Simulation summary

| formula | case | method | remark | result |
|---|---|---|---|---|
| the gas-phase abstraction SiH3N(CH3)2 + NH2 → SiH2N(CH3)2 + NH3 | - | ωB97M-V//ωB97X-D3(BJ) | - | reaction enthalpy at 298 K -72.3 kJ/mol; Gibbs energy of reaction at 100 °C and 1 bar -71.7 kJ/mol; Gibbs energy of reaction at 200 °C and 1 bar -71.6 kJ/mol; Gibbs energy of reaction at 300 °C and 1 bar -71.4 kJ/mol; Gibbs energy of reaction at 400 °C and 1 bar -71.3 kJ/mol |
| gas-phase reaction BiH2(tBu) → BiH + isobutane | - | PBE0-D3(BJ) | not checked against measurements; spin-orbit coupling is treated only roughly | reaction enthalpy at 298 K -18.4 kJ/mol; reaction entropy at 298 K and 1 bar 131 J/(mol K) |
| gas-phase reaction GeH3(NMe2) → GeH4 + MeN=CH2 | - | PBE0-D3(BJ) | not checked against measurements | reaction enthalpy at 298 K 97.0 kJ/mol; reaction entropy at 298 K and 1 bar 141 J/(mol K) |
| gas-phase reaction Ru(MeCp)2 → Ru(MeCp) + MeCp | - | PBE0-D3(BJ) | not checked against measurements | reaction enthalpy at 298 K 565.5 kJ/mol; reaction entropy at 298 K and 1 bar 232 J/(mol K) |
| gas-phase reaction CH3C(NH)NH2 → CH2C(NH)NH2 + H | - | rev-vdW-DF2//PBE0-D3(BJ) | not checked against measurements | reaction enthalpy at 298 K 393.3 kJ/mol |
| the gas-phase reaction Al(CH3)3 + SiF(OSiH3)3 → Al(CH3)2F + Si(CH3)(OSiH3)3 | second reactant: a molecular model of a fluoride; surface modeled: silica | r²SCAN-D4//ωB97X-D3(BJ) | not checked against measurements | reaction enthalpy at 298 K -53.5 kJ/mol |
| homogeneous gas-phase protolytic reaction between RhH(CO)4 and N2H4 producing Rh(NH2NH)(CO)4 and H2 | - | ωB97M-V//ωB97X-D3(BJ) | this method missed its lab check on transition metals' reaction enthalpies; a species has a lower, rearranged form | reaction enthalpy at 298 K 102.3 kJ/mol; Gibbs energy of reaction at 100 °C and 1 bar 115.0 kJ/mol; Gibbs energy of reaction at 200 °C and 1 bar 118.3 kJ/mol; Gibbs energy of reaction at 300 °C and 1 bar 121.2 kJ/mol; Gibbs energy of reaction at 400 °C and 1 bar 123.9 kJ/mol |
| gas-phase reaction CH3CH(CH3)NC(CH3)NC(CH3)CH3 → CH3C(CH3)NC(CH3)N + CH3CHCH3 | - | r²SCAN+rVV10//PBE0-D3(BJ) | not checked against measurements | reaction enthalpy at 298 K 286.1 kJ/mol |
| gas-phase ligand-exchange reaction MoO2Br2 + SiH2Cl2 → MoO2BrCl + SiH2BrCl | - | PW6B95-D3(BJ)//ωB97X-D3(BJ) | not checked against measurements | reaction enthalpy at 298 K 10.7 kJ/mol |
| gas-phase reaction Al(OiPr)3 + H2S → Al(OiPr)2(SH) + iPrOH | - | ωB97M-V//PBE0-D3(BJ) | not checked against measurements | reaction enthalpy at 298 K 27.8 kJ/mol; Gibbs energy of reaction at 298 K and 1 bar 15 kJ/mol; Gibbs energy of reaction at 500 K and 1 bar 4 kJ/mol; Gibbs energy of reaction at 700 K and 1 bar -8 kJ/mol |
| gas-phase reaction SiF3(NHMe) → SiHF3 + HN=CH2 | - | ωB97M(2)//PBE0-D3(BJ) | not checked against measurements | reaction enthalpy at 298 K 181.4 kJ/mol |
| the gas-phase reaction Si(CH3)3(N(CH3)2) → Si(CH3)3(NCH3) + CH3 | - | optB88-vdW//PBE0-D3(BJ) | - | reaction enthalpy at 298 K 334.7 kJ/mol |
| gas-phase reaction Ta(NtBu)(NEt2)3 → Ta(NtBu)H(NEt2)2 + EtN=CHMe | - | PBE0-D3(BJ) | not checked against measurements | reaction enthalpy at 298 K 172.4 kJ/mol; reaction entropy at 298 K and 1 bar 196 J/(mol K) |
| gas-phase reaction SiBr4 + NH3 → SiBr3(NH2) + HBr | - | CCSD(T)//PBE0-D3(BJ) | - | reaction enthalpy at 298 K 10.4 kJ/mol |
| gas-phase reaction MoCl5 + Si(NH2)(OSiH3)3 → Mo(NH2)Cl4 + SiCl(OSiH3)3 | second reactant: a molecular model of an amino group on oxide; surface modeled: silicon oxynitride | ωB97M-V//ωB97X-D3(BJ) | not checked against measurements | reaction enthalpy at 298 K -56.6 kJ/mol; Gibbs energy of reaction at 100 °C and 1 bar -56.1 kJ/mol; Gibbs energy of reaction at 200 °C and 1 bar -55.5 kJ/mol; Gibbs energy of reaction at 300 °C and 1 bar -54.8 kJ/mol; Gibbs energy of reaction at 400 °C and 1 bar -54.0 kJ/mol |
| gas-phase silylation Mo(CH2CHCH2)Cp(CO)2 + SiH4 → Mo(CH2CHCH2)(SiH3)(CO)2 + CpH | - | PW6B95-D3(BJ)//ωB97X-D3(BJ) (ωB97X-V for some structures) | not checked against measurements | reaction enthalpy at 298 K 233.6 kJ/mol |